First-principles data

We ran r2SCAN meta-GGA on a substitutional tungsten impurity at the molybdenum site (site 1 of 2) in Mo1 N1 in P6₃/mmc ((0001)-oriented, in-plane biaxial strain of -0.8%, 1 of 16 sites doped) and found that its ΔE_sub is 0.19 eV.
We ran GGA-PBE on Ge1 O8 Si1 Sn2 in Pmmm and found that its m_e* is 0.21 m0.
When the (100) surface of tetragonal YC2 in I4/mmm (7.2 Å film) is calculated with DFT-LDA, the workfunction is 3.68 eV.
We ran GGA-PBE on the L10 NiPd (110) surface (film thickness 9.4 Å) (remark: doubtful: it includes the strain energy of another functional's geometry) and found that its surface formation energy is 1.68 J/m².
When Ge2N2O in Imm2 is calculated with GGA-PBE, the lattice parameter a is 3.099 Å, the lattice parameter b is 9.325 Å, the c-axis lattice parameter is 4.930 Å, the ρ is 4.413 g/cc, the mean nearest-neighbour distance is 1.807 Å and the average distance between Ge and its 4 nearest neighbours is 1.835 Å.
When Cd2 S1 Te2 Zn1 in Imm2 is calculated with PET-OMAD-S (machine-learned potential), the volume is 28.7 Å3/atom.
We ran revPBE on a (111) film of Ag2 O1 (approximately 8 Å thick, with S on the outermost O sites) and found that its ionization energy is 5.39 eV.
When Rb2LiInCl6 in R-3m is calculated with SevenNet-0 (machine-learned potential), the maximum zone-centre vibrational frequency of the computational cell is 303.2 cm⁻¹.
We ran PBE+D3(BJ) on a sheet of Ga4 Se3 Te1 in Cm (2L) and found that its cleavage energy is 0.31 J/m².
When the (001) surface of CoF2 in P42/mnm (6.4 Å film) is calculated with PBE+U (remark: doubtful: it includes the strain energy of another functional's geometry), the surface formation energy is 0.94 J/m².
When the 3C-Ag (110) surface (film thickness 5.7 Å) is calculated with rev-vdW-DF2 (remark: doubtful: it includes the strain energy of another functional's geometry), the surface formation energy is 1.18 J/m². In the lab, Ag (Fm-3m) shows a mean surface energy of 1.14 J/m² (crystal-vapor).
We ran MACE-MPA-0+D3(BJ) (machine-learned potential) on the O4 Sn1 Zr1 (001) surface in I4₁/amd (film thickness 5.2 Å) and found that its surface formation energy is 1.80 J/m².
We ran GGA-PBEsol on the Li3 P1 S4 (100) surface in I-42m (film thickness 8.3 Å) and found that its surface formation energy is 0.52 J/m².
When a neutral missing boron atom in B1 P1 in P6₃/mmc (P-rich case, periodic cell with 48 atoms) is calculated with rVV10, the formation energy is 3.92 eV.
When Y2HfTiO7 in Cm is calculated with GGA-PBEsol, the calculated largest energy gap near the Fermi level is 4.226 eV and the calculated energy gap between occupied and unoccupied states is 4.226 eV.
We ran r²SCAN+rVV10 on the As2 Hf1 Ni4 (001) surface in P4₂/mnm (film thickness 5.6 Å) and found that its average DOS within approximately ±0.2 eV of the Fermi level is 0.893 states/eV per atom.
We ran PBE+D3(BJ) on ScSbSe2Te in R3m and found that its volume is 26.2 Å3/atom.
When a sheet of S1 Se2 Sn2 Te1 in Pm (2L) is calculated with DFT-LDA (remark: doubtful), the workfunction is 5.73 eV.
When a sheet of In4 S1 Se1 Te2 in Pm (number of layers: 1) is calculated with PET-MAD-S 1.6+D3(BJ) (machine-learned potential), the ΔH_f is -0.49 eV atom⁻¹.
When a sheet of Cl2 Mg1 in Pmma (3L) is calculated with TPSS, the m_e* is 0.37 m0.
We ran r2SCAN meta-GGA on Ga3 In1 S2 Se2 in P3m1 and found that its calculated largest energy gap near the Fermi level is 1.378 eV and its calculated energy gap between occupied and unoccupied states is 1.378 eV.
When Ge1 Mg1 P6 Si2 Zn2 in Cm is calculated with PBE+D3(BJ), the calculated VBM–CBM gap is 0.00 eV.
We ran DFT-LDA on the Ca1 F2 (111) surface in Fm-3m (film thickness 9.2 Å) and found that its surface formation energy is 0.56 J/m². As measured, it has a surface energy of 0.45 J/m² ((111) face, 298 K).
When a sheet of Pt1 S2 Se4 Ta2 is calculated with GGA-PBE (remark: doubtful), the workfunction is 5.33 eV.
When the Cu2 Ge1 Se3 (010) surface in Cc (film thickness 17.9 Å) is calculated with r²SCAN+D3(BJ)-ATM, the electron affinity (EA) is 4.65 eV.
When W substituting for Zr in Zr2CSe in R-3m (1 in 14) is calculated with GGA-PBEsol, the lattice parameter a is 3.439 Å, the c-axis lattice parameter is 18.66 Å, the avg. dopant–NN distance (3 neighbors) is 2.132 Å and the per-atom volume change ΔV/V_0 is -1.188 %.
When Ge1 Se2 Sn1 in P2₁/m is calculated with DFT-LDA, the calculated VBM–CBM gap is 0.47 eV.
When a (10-10) film of Ba1 Cl2 (with a thickness of about 14 Å) is calculated with r2SCAN meta-GGA, the calculated min. direct gap is 5.241 eV.
When Al1 As2 Ga3 P1 Sb1 in Pm is calculated with PET-OMat-S (machine-learned potential), the ΔH_f is -0.32 eV atom⁻¹.
When S8 Ti1 Zr3 in R-3m is calculated with SCAN (remark: doubtful: it includes the strain energy of another functional's geometry), the ΔH_f is -1.71 eV atom⁻¹.
We ran RPBE on the (010) surface of Co4HfZrSi4 in C2/m (7.4 Å film) and found that its average DOS within approximately ±0.2 eV of the Fermi level is 1.007 states/eV per atom.
When the Li2 O1 (111) surface in Fm-3m (film thickness 13.2 Å) is calculated with MS2, the calculated min. direct gap is 3.157 eV.